DFT results

Formula & Symmetry & Theory & Remark & top zone-centre optical mode [cm-1] \\
\hline
InSbSe$_2$Te & R3m & PBE+D3(BJ) & without LO-TO splitting & 189 \\